We ran ωB97M-V/SMD//B3LYP-D4 with no outer waters on the aqueous conversion of [Zr(C4H4O5)(OH)2(H2O)2] (distorted pentagonal bipyramidal, singlet, ligand bound by 1 alcohol OH and 2 carboxyl O, protonated at coordinated alcohol O) to [Zr(C4H4O5)(OH)2(H2O)] (octahedral, singlet, ligand bound by 1 alcohol OH and 2 carboxyl O, protonated at coordinated alcohol O) (balanced by liquid water; ligand, in any protonation state: L-malate) (remark: not checked against measurements) and found that its ΔG° at 25 °C is 0.6 kJ/mol.
When the aqueous conversion of [Mn(C2H5NO2)(OH)(H2O)4]²⁺ (octahedral, quintet, ligand bound by 1 carboxyl O, protonated at amine N) to [Mn(C2H4NO2)(H2O)4]²⁺ (octahedral, quintet, ligand bound by 1 amine N and 1 carboxyl O) (balanced by liquid water; ligand, in any protonation state: glycinate) is calculated with ωB97M-V/SMD//B3LYP-D4 with no outer waters (remark: not checked against measurements), the ΔG° at 25 °C is 3.8 kJ/mol.
We ran r2SCAN-D4/SMD//B3LYP-D4 with no outer waters on the aqueous conversion of [Pb(C3H2O4)(OH)(H2O)2]⁻ (distorted seesaw, singlet, ligand bound by 1 carboxyl O) to [Pb(C3H2O4)(OH)]⁻ (trigonal pyramidal, singlet, ligand bound by 2 carboxyl O) (balanced by liquid water; ligand, in any protonation state: malonate) (remark: not checked against measurements) and found that its ΔG° at 25 °C is -21.2 kJ/mol.
We ran ωB97M-V/SMD//B3LYP-D4 with no outer waters on the aqueous conversion of [Ta(C2H4O2)(OH)4]⁻ (distorted octahedral, singlet, ligand bound by 2 alcohol O) to [TaO(C2H5O2)(OH)3(H2O)]⁻ (octahedral, singlet, ligand bound by 1 alcohol O, protonated at alcohol O) (balanced by liquid water; ligand, in any protonation state: ethylene glycol) (remark: not checked against measurements) and found that its ΔG° at 25 °C is 23.8 kJ/mol.
We ran LC-ωPBE-D3(BJ)/SMD//B3LYP-D4 with no outer waters on the aqueous conversion of [Co(C10H13N2O8)(H2O)]⁻ (distorted octahedral, quartet, ligand bound by 2 amine N and 3 carboxyl O, protonated at carboxyl O) to [Co(C10H13N2O8)]⁻ (octahedral, quartet, ligand bound by 2 amine N and 4 carboxyl O, protonated at carboxyl O) (balanced by liquid water; ligand, in any protonation state: ethylenediaminetetraacetate) (remark: not checked against measurements) and found that its ΔG° at 25 °C is -13.5 kJ/mol.
We ran LC-ωPBE-D3(BJ)/SMD//B3LYP-D4 with no outer waters on the aqueous conversion of [Ti(C2H8O7P2)(OH)2(H2O)2]²⁺ (octahedral, singlet, ligand bound by 2 phosphoryl O, protonated at alcohol O and phosphoryl O ×4) to [Ti(C2H8O7P2)(OH)2(H2O)3]²⁺ (octahedral, singlet, ligand bound by 1 phosphoryl O, protonated at alcohol O and phosphoryl O ×4) (balanced by liquid water; ligand, in any protonation state: 1-hydroxyethane-1,1-diphosphonate) (remark: not checked against measurements) and found that its ΔG° at 25 °C is 15.7 kJ/mol.
We ran r2SCAN-D4/SMD//B3LYP-D4 with no outer waters on the aqueous conversion of [Cu(NH3)5(H2O)]³⁺ (octahedral, triplet) to [Cu(NH3)5]³⁺ (square pyramidal, singlet) (H₂O(l) used to balance the equation) (remark: not checked against measurements) and found that its ΔG° at 25 °C is 21.2 kJ/mol.
When the aqueous conversion of [Hf(C4H2O4)(OH)2(H2O)5] (dodecahedral, singlet, ligand bound by 1 carboxyl O) to [Hf(C4H2O4)(OH)2(H2O)2] (octahedral, singlet, ligand bound by 2 carboxyl O) (balanced by liquid water; ligand, in any protonation state: maleate) is calculated with PBE0-D3(BJ)/SMD//B3LYP-D4 with no outer waters (remark: not checked against measurements), the ΔG° at 25 °C is -46.0 kJ/mol.
When the aqueous conversion of [VO(C3H3O4)(C3H4O4)(OH)]⁺ (octahedral, singlet, ligand bound by 4 carboxyl O, protonated at carboxyl O ×3) to [VO(C3H3O4)(C3H4O4)(OH)(H2O)2]⁺ (octahedral, singlet, ligand bound by 2 carboxyl O, protonated at carboxyl O ×3) (balanced by liquid water; ligand, in any protonation state: malonate) is calculated with ωB97M-V/SMD//B3LYP-D4 with 12 explicit outer waters and a learned potential's vibrations (remark: not checked against measurements; unsure by about 10 kJ/mol; a species often fell apart among outer waters), the ΔG° at 25 °C is 8.0 kJ/mol.
We ran r2SCAN-D4/SMD//B3LYP-D4 with no outer waters on the aqueous conversion of [Ge(C6H4O2)2(OH)(H2O)]⁻ (octahedral, singlet, ligand bound by 4 phenolic O) to [Ge(C6H4O2)(C6H5O2)(OH)2]⁻ (trigonal bipyramidal, singlet, ligand bound by 3 phenolic O, protonated at phenolic O) (balanced by liquid water; ligand, in any protonation state: catecholate) (remark: not checked against measurements) and found that its ΔG° at 25 °C is 13.6 kJ/mol.
We ran PBE0-D3(BJ)/SMD//B3LYP-D4 with no outer waters on the aqueous conversion of [Ca(HSO4)(H2O)7]⁺ (square antiprismatic, singlet, ligand bound by 1 sulfuryl O, protonated at sulfuryl O) to [Ca(HSO4)(H2O)6]⁺ (dodecahedral, singlet, ligand bound by 2 sulfuryl O, protonated at sulfuryl O) (balanced by liquid water; ligand, in any protonation state: sulfate) (remark: not checked against measurements) and found that its ΔG° at 25 °C is 2.1 kJ/mol.
We ran ωB97M-V/SMD//B3LYP-D4 with 12 explicit outer waters and a learned potential's vibrations on the aqueous conversion of [Mn(SO4)(H2O)5]⁺ (octahedral, quintet, ligand bound by 1 sulfuryl O) to [Mn(HSO4)(OH)(H2O)4]⁺ (octahedral, quintet, ligand bound by 1 sulfuryl O, protonated at sulfuryl O) (balanced by liquid water; ligand, in any protonation state: sulfate) (remark: not checked against measurements; unsure by about 10 kJ/mol) and found that its ΔG° at 25 °C is 44.0 kJ/mol.
When the aqueous conversion of [VO(C6H5O7)(OH)(H2O)]⁻ (distorted octahedral, singlet, ligand bound by 1 alcohol O and 2 carboxyl O, protonated at carboxyl O) to [VO2(C6H6O7)(H2O)]⁻ (trigonal bipyramidal, singlet, ligand bound by 1 alcohol O and 1 carboxyl O, protonated at carboxyl O ×2) (balanced by liquid water; ligand, in any protonation state: citrate) is calculated with ωB97M-V/SMD//B3LYP-D4 with no outer waters (remark: not checked against measurements), the ΔG° at 25 °C is -2.3 kJ/mol.
We ran LC-ωPBE-D3(BJ)/SMD//B3LYP-D4 with no outer waters on the aqueous conversion of [Ge(C6H5O3)(OH)4]⁻ (octahedral, singlet, ligand bound by 1 carbonyl O and 1 phenolic O) to [Ge(C6H5O3)(OH)4]⁻ (trigonal bipyramidal, singlet, ligand bound by 1 phenolic O) (ligand, in any protonation state: maltolate) (remark: not checked against measurements) and found that its ΔG° at 25 °C is 5.2 kJ/mol.
We ran ωB97M-V/SMD//B3LYP-D4 with 12 explicit outer waters and a learned potential's vibrations on the aqueous conversion of [TeO(C3H3O4)2(OH)3]⁻ (octahedral, singlet, ligand bound by 2 carboxyl O, protonated at carboxyl O ×2) to [Te(C3H2O4)(C3H3O4)(OH)4]⁻ (octahedral, singlet, ligand bound by 2 carboxyl O, protonated at carboxyl O) (balanced by liquid water; ligand, in any protonation state: malonate) (remark: not checked against measurements; unsure by about 10 kJ/mol) and found that its ΔG° at 25 °C is 8.0 kJ/mol.
We ran ωB97M-V/SMD//B3LYP-D4 with no outer waters on the aqueous conversion of [VO(NH3)(OH)(H2O)3]⁺ (distorted octahedral, doublet) to [VO(NH3)(OH)(H2O)2]⁺ (trigonal bipyramidal, doublet) (H₂O(l) used to balance the equation) (remark: not checked against measurements) and found that its ΔG° at 25 °C is 0.9 kJ/mol.
We ran ωB97M-V/SMD//B3LYP-D4 with no outer waters on the aqueous conversion of [WO2(C6H4NO2)(OH)2]⁻ (distorted octahedral, singlet, ligand bound by 1 carboxyl O and 1 ring N) to [WO3(C6H4NO2)]⁻ (trigonal bipyramidal, singlet, ligand bound by 1 carboxyl O and 1 ring N) (balanced by liquid water; ligand, in any protonation state: picolinate) (remark: not checked against measurements) and found that its ΔG° at 25 °C is 13.8 kJ/mol.
We ran ωB97M-V/SMD//B3LYP-D4 with no outer waters on the aqueous conversion of [Zn(C6H8N3O2)(H2O)3]⁺ (octahedral, singlet, ligand bound by 1 amine N, 1 carboxyl O and 1 ring N, protonated at ring N) to [Zn(C6H8N3O2)(H2O)]⁺ (tetrahedral, singlet, ligand bound by 1 amine N, 1 carboxyl O and 1 ring N, protonated at ring N) (balanced by liquid water; ligand, in any protonation state: L-histidinate) (remark: not checked against measurements) and found that its ΔG° at 25 °C is 19.1 kJ/mol.
When the aqueous conversion of [Ru(SO4)2(OH)(H2O)3]²⁻ (octahedral, doublet, ligand bound by 2 sulfuryl O) to [Ru(SO4)2(OH)(H2O)2]²⁻ (octahedral, doublet, ligand bound by 3 sulfuryl O) (balanced by liquid water; ligand, in any protonation state: sulfate) is calculated with r2SCAN-D4/SMD//B3LYP-D4 with no outer waters (remark: not checked against measurements), the ΔG° at 25 °C is 11.3 kJ/mol.
When the aqueous conversion of [Sc(SO4)2(H2O)4]⁻ (pentagonal bipyramidal, singlet, ligand bound by 3 sulfuryl O) to [Sc(SO4)2(H2O)4]⁻ (octahedral, singlet, ligand bound by 2 sulfuryl O) (ligand, in any protonation state: sulfate) is calculated with ωB97M-V/SMD//B3LYP-D4 with no outer waters (remark: not checked against measurements), the ΔG° at 25 °C is 8.2 kJ/mol.
We ran PBE0-D3(BJ)/SMD//B3LYP-D4 with no outer waters on the aqueous conversion of [Ru(C2H3O2)(OH)(H2O)4] (octahedral, singlet, ligand bound by 1 carboxyl O) to [Ru(C2H3O2)(OH)(H2O)3] (octahedral, singlet, ligand bound by 2 carboxyl O) (balanced by liquid water; ligand, in any protonation state: acetate) (remark: not checked against measurements) and found that its ΔG° at 25 °C is 11.5 kJ/mol.
When the aqueous conversion of [Ge(H2PO4)(H2O)3]⁺ (seesaw, singlet, ligand bound by 1 phosphoryl O, protonated at phosphoryl O ×2) to [Ge(H2PO4)(H2O)2]⁺ (trigonal pyramidal, singlet, ligand bound by 1 phosphoryl O, protonated at phosphoryl O ×2) (balanced by liquid water; ligand, in any protonation state: phosphate) is calculated with r2SCAN-D4/SMD//B3LYP-D4 with no outer waters (remark: not checked against measurements), the ΔG° at 25 °C is 14.1 kJ/mol.
We ran ωB97M-V/SMD//B3LYP-D4 with 12 explicit outer waters and a learned potential's vibrations on the aqueous conversion of [Hf(C6H5O3)(OH)(H2O)4]²⁺ (pentagonal bipyramidal, singlet, ligand bound by 1 carbonyl O and 1 phenolic O) to [Hf(C6H5O3)(OH)(H2O)5]²⁺ (dodecahedral, singlet, ligand bound by 1 carbonyl O and 1 phenolic O) (balanced by liquid water; ligand, in any protonation state: maltolate) (remark: not checked against measurements; unsure by about 10 kJ/mol) and found that its ΔG° at 25 °C is 19.0 kJ/mol.
When the aqueous conversion of [Bi(C2H8N2)(OH)(H2O)4]²⁺ (distorted pentagonal bipyramidal, singlet, ligand bound by 2 amine N) to [Bi(C2H8N2)(OH)(H2O)3]²⁺ (octahedral, singlet, ligand bound by 2 amine N) (balanced by liquid water; ligand, in any protonation state: ethylenediamine) is calculated with PBE0-D3(BJ)/SMD//B3LYP-D4 with no outer waters (remark: not checked against measurements), the ΔG° at 25 °C is -8.4 kJ/mol.
We ran r2SCAN-D4/SMD//B3LYP-D4 with no outer waters on the aqueous conversion of [WF2(OH)3(H2O)]⁻ (octahedral, triplet) to [WOF2(OH)]⁻ (square planar, singlet) (H₂O(l) used to balance the equation) (remark: not checked against measurements) and found that its ΔG° at 25 °C is 21.4 kJ/mol.
When the aqueous conversion of [Cu(C2H4NO2)(H2O)] (distorted T-shaped, singlet, ligand bound by 1 O on N and 1 carbonyl O, protonated at amide N) to [Cu(C2H4NO2)(H2O)] (linear, singlet, ligand bound by 1 amide N, protonated at O on N) (ligand, in any protonation state: acetohydroxamate) is calculated with PBE0-D3(BJ)/SMD//B3LYP-D4 with no outer waters (remark: not checked against measurements), the ΔG° at 25 °C is -4.4 kJ/mol.
When the aqueous conversion of [Mn(CH2N5)(OH)(H2O)4] (octahedral, sextet, ligand bound by 1 ring N) to [Mn(CH2N5)(OH)(H2O)3] (trigonal bipyramidal, sextet, ligand bound by 1 ring N) (balanced by liquid water; ligand, in any protonation state: 5-aminotetrazolate) is calculated with ωB97M-V/SMD//B3LYP-D4 with 12 explicit outer waters and a learned potential's vibrations (remark: not checked against measurements; unsure by about 10 kJ/mol), the ΔG° at 25 °C is 14.0 kJ/mol.
When the aqueous conversion of [Ti(C6H4O2)(OH)(H2O)4]⁺ (pentagonal bipyramidal, singlet, ligand bound by 2 phenolic O) to [Ti(C6H4O2)(OH)(H2O)3]⁺ (octahedral, singlet, ligand bound by 2 phenolic O) (balanced by liquid water; ligand, in any protonation state: catecholate) is calculated with r2SCAN-D4/SMD//B3LYP-D4 with no outer waters (remark: not checked against measurements), the ΔG° at 25 °C is -8.1 kJ/mol.
When the aqueous conversion of [Pt(C3H3O4)(H2O)3]⁺ (square planar, singlet, ligand bound by 1 carboxyl O, protonated at carboxyl O) to [Pt(C3H3O4)(H2O)2]⁺ (square planar, singlet, ligand bound by 2 carboxyl O, protonated at carboxyl O) (balanced by liquid water; ligand, in any protonation state: malonate) is calculated with PBE0-D3(BJ)/SMD//B3LYP-D4 with no outer waters (remark: not checked against measurements), the ΔG° at 25 °C is 2.8 kJ/mol.
We ran PBE0-D3(BJ)/SMD//B3LYP-D4 with no outer waters on the aqueous conversion of [Sc(C2HO4)(H2O)5]²⁺ (distorted pentagonal bipyramidal, singlet, ligand bound by 2 carboxyl O, protonated at carboxyl O) to [Sc(C2HO4)(H2O)6]²⁺ (square antiprismatic, singlet, ligand bound by 2 carboxyl O, protonated at carboxyl O) (balanced by liquid water; ligand, in any protonation state: oxalate) (remark: not checked against measurements) and found that its ΔG° at 25 °C is 15.5 kJ/mol.
We ran LC-ωPBE-D3(BJ)/SMD//B3LYP-D4 with no outer waters on the aqueous conversion of [Ru(C2H3O2)(OH)3(H2O)2] (octahedral, triplet, ligand bound by 1 carboxyl O) to [Ru(C2H3O2)(OH)3(H2O)] (trigonal bipyramidal, singlet, ligand bound by 1 carboxyl O) (balanced by liquid water; ligand, in any protonation state: acetate) (remark: not checked against measurements) and found that its ΔG° at 25 °C is -3.6 kJ/mol.
We ran PBE0-D3(BJ)/SMD//B3LYP-D4 with no outer waters on the aqueous conversion of [La(C6H5O7)(OH)(H2O)5]⁻ (square antiprismatic, singlet, ligand bound by 2 carboxyl O, protonated at alcohol O) to [La(C6H5O7)(OH)(H2O)4]⁻ (dodecahedral, singlet, ligand bound by 1 alcohol OH and 2 carboxyl O, protonated at coordinated alcohol O) (balanced by liquid water; ligand, in any protonation state: citrate) (remark: not checked against measurements) and found that its ΔG° at 25 °C is -12.2 kJ/mol.